[r²SCAN+rVV10//rev-vdW-DF2] Hacac adsorbed on Al/Ru-terminated RuAl(110), Hacac: acetylacetone (enol) (remark: the same calculation in rev-vdW-DF2 missed its lab check on binding energies; the slab's lower magnetic state isn't used): harmonic-oscillator adsorption free energy at 10 Pa, 200 °C = -0.48 eV, harmonic-oscillator adsorption free energy at 10 Pa, 300 °C = -0.17 eV, harmonic-oscillator adsorption free energy at 10 Pa, 400 °C = 0.14 eV
[rev-vdW-DF2] CH3F on η2-CuAl(001), Al/Cu termination, axes chosen so that b < c < a (remark: this method missed its lab check on binding energies): harmonic-oscillator adsorption free energy at 10 Pa, 200 °C = 0.70 eV, harmonic-oscillator adsorption free energy at 10 Pa, 300 °C = 0.90 eV, harmonic-oscillator adsorption free energy at 10 Pa, 400 °C = 1.11 eV
[optB88-vdW//rev-vdW-DF2] CH3CH(CH3)CH3 on aluminum-terminated D0₂₃-structured ZrAl3(110) (remark: the same calculation in rev-vdW-DF2 missed its lab check on binding energies): harmonic-oscillator adsorption free energy at 10 Pa, 200 °C = 0.64 eV, harmonic-oscillator adsorption free energy at 10 Pa, 300 °C = 0.86 eV, harmonic-oscillator adsorption free energy at 10 Pa, 400 °C = 1.07 eV
[r²SCAN+rVV10//rev-vdW-DF2] PF3 adsorbed on Si-terminated Mo5Si3(110) (remark: the same calculation in rev-vdW-DF2 missed its lab check on binding energies): harmonic-oscillator adsorption free energy at 10 Pa, 200 °C = -0.23 eV, harmonic-oscillator adsorption free energy at 10 Pa, 300 °C = 0.02 eV, harmonic-oscillator adsorption free energy at 10 Pa, 400 °C = 0.27 eV
[optB88-vdW//rev-vdW-DF2] SiBr2Cl2* on Si-terminated ZrSi2(021) (c < a < b) (remark: the same calculation in rev-vdW-DF2 missed its lab check on binding energies): harmonic-oscillator adsorption free energy at 10 Pa, 200 °C = 0.74 eV, harmonic-oscillator adsorption free energy at 10 Pa, 300 °C = 0.99 eV, harmonic-oscillator adsorption free energy at 10 Pa, 400 °C = 1.25 eV
[optB88-vdW//rev-vdW-DF2] Al(iPr-amd)(CH3)2 on the Al-terminated NiAl(100) surface, iPr-amd: N,N'-diisopropylacetamidinate (remark: the same calculation in rev-vdW-DF2 missed its lab check on binding energies; some starts fell apart, so it may be short-lived): harmonic-oscillator adsorption free energy at 10 Pa, 200 °C = -0.61 eV, harmonic-oscillator adsorption free energy at 10 Pa, 300 °C = -0.24 eV, harmonic-oscillator adsorption free energy at 10 Pa, 400 °C = 0.12 eV
[rev-vdW-DF2] CH3CHCH2* on Pt(111) (remark: this method missed its lab check on binding energies): harmonic-oscillator adsorption free energy at 10 Pa, 200 °C = -0.16 eV, harmonic-oscillator adsorption free energy at 10 Pa, 300 °C = 0.11 eV, harmonic-oscillator adsorption free energy at 10 Pa, 400 °C = 0.38 eV
[r²SCAN+rVV10//rev-vdW-DF2] SiI3N(CH3)2 adsorbed on Si/Ti-terminated Ti5Si3(0001) (remark: the same calculation in rev-vdW-DF2 missed its lab check on binding energies; run without spin, with rev-vdW-DF2's change with spin added; the program warned about an electronic state): harmonic-oscillator adsorption free energy at 10 Pa, 200 °C = -0.47 eV, harmonic-oscillator adsorption free energy at 10 Pa, 300 °C = -0.16 eV, harmonic-oscillator adsorption free energy at 10 Pa, 400 °C = 0.15 eV
[rev-vdW-DF2] SiH3OC(CH3)(CHC(CH3)(O)) adsorbed on Ir(100) (remark: this method missed its lab check on binding energies; a lower, chelated state may have been missed): harmonic-oscillator adsorption free energy at 10 Pa, 200 °C = -0.60 eV, harmonic-oscillator adsorption free energy at 10 Pa, 300 °C = -0.28 eV, harmonic-oscillator adsorption free energy at 10 Pa, 400 °C = 0.03 eV
[RPBE//rev-vdW-DF2] AlCl3 adsorbed on Ni(111) (remark: the same calculation in rev-vdW-DF2 missed its lab check on binding energies; some starts fell apart, so it may be short-lived): harmonic-oscillator adsorption free energy at 10 Pa, 200 °C = 0.55 eV, harmonic-oscillator adsorption free energy at 10 Pa, 300 °C = 0.79 eV, harmonic-oscillator adsorption free energy at 10 Pa, 400 °C = 1.03 eV
[r²SCAN+rVV10//rev-vdW-DF2] Al(C2H5)2Cl adsorbed on Al-terminated γ-TiAl(110) (remark: the same calculation in rev-vdW-DF2 missed its lab check on binding energies; some starts fell apart, so it may be short-lived; the slab's lower magnetic state isn't used): harmonic-oscillator adsorption free energy at 10 Pa, 200 °C = -0.28 eV, harmonic-oscillator adsorption free energy at 10 Pa, 300 °C = 0.00 eV, harmonic-oscillator adsorption free energy at 10 Pa, 400 °C = 0.28 eV
[optB88-vdW//rev-vdW-DF2] Al(acac)(CH3)2 adsorbed on Al-terminated Ni2Al3(10-11), acac: acetylacetonate (remark: the same calculation in rev-vdW-DF2 missed its lab check on binding energies): harmonic-oscillator adsorption free energy at 10 Pa, 200 °C = -1.28 eV, harmonic-oscillator adsorption free energy at 10 Pa, 300 °C = -0.94 eV, harmonic-oscillator adsorption free energy at 10 Pa, 400 °C = -0.61 eV